DFT results

## cubic BaSrY4O8 (F-43m, no. 216)
PBEsol results
static dielectric constant: 14.7